Computed values

- monoclinic Fe4 Ga1 Zn1 (C2/m, No. 12): MACE-MPA-0 (machine-learned potential) volume 12.6 Å³ per atom
- orthorhombic Cd1 Hf1 Mg1 Zn1 (Pmmm, No. 47): r2SCAN volume 19.0 Å³ per atom
- V3WRu2 (Cmmm): PET-OMat-S (machine-learned potential) volume 13.9 Å³ per atom
- cubic Al2 O6 Pb1 Sr1 (Fm-3m, No. 225): HSE06 volume 10.6 Å³ per atom
- cubic ordered LuSe0.25S0.75 (Pm-3m, No. 221): PET-MAD-S 1.6 (machine-learned potential) volume 20.1 Å³ per atom
- cubic Ga1 S4 Se4 Ta4 (F-43m, No. 216): PBEsol volume 20.6 Å³ per atom
- orthorhombic Ba1 Cu2 Ga5 (Immm, No. 71): PET-OMat-S (machine-learned potential) volume 19.4 Å³ per atom
- orthorhombic Ir1 La8 Ru1 Zn6 (Cmmm, No. 65): PBEsol volume 24.2 Å³ per atom
- orthorhombic Hf1 Si2 Ta2 W1 (Fmm2, No. 42): PET-OMAD-S (machine-learned potential) volume 15.9 Å³ per atom
- VRu2Zn (Immm): HSE03 volume 13.1 Å³ per atom
- tetragonal In8 Sn1 (I4/mmm, No. 139): SevenNet-l3i5 (machine-learned potential) volume 27.7 Å³ per atom
- orthorhombic Cr3 Mn2 Ru1 V2 (Pmmm, No. 47): r2SCAN (remark: doubtful) volume 13.3 Å³ per atom
- orthorhombic ordered Cd0.75Hg0.25Se (Pmc2_1, No. 26): Stillinger-Weber (force field) volume 27.8 Å³ per atom
- monoclinic Hf3 S2 Se3 Ta1 Te3 (Pm, No. 6): r2SCAN+D3(BJ) volume 25.9 Å³ per atom
- tetragonal Cu8 Ni1 (I4/mmm, No. 139): PET-OMat-S (machine-learned potential) volume 11.6 Å³ per atom
- HfNb2Ge (Cmcm): PET-OMat-S (machine-learned potential) volume 18.5 Å³ per atom